Computed values

Task: estimate the r²SCAN result for Ti2AlN (P63/mmc, hexagonal) (MAX phase, uniaxial tension along [2-1-10], all other stress components relaxed).
Answer: transverse strain ε_⊥ orthogonal to [0001] and the load under an applied tensile strain of 1% -0.1 %, transverse strain ε_⊥ orthogonal to [0001] and the load under an applied tensile strain of 2.5% -0.4 %, transverse strain ε_⊥ orthogonal to [0001] and the load under an applied tensile strain of 5% -0.7 %, transverse strain ε_⊥ orthogonal to [0001] and the load under an applied tensile strain of 7.5% -1.1 %, transverse strain ε_⊥ orthogonal to [0001] and the load under an applied tensile strain of 10% -1.4 % and transverse strain ε_⊥ orthogonal to [0001] and the load under an applied tensile strain of 12.5% -1.6 %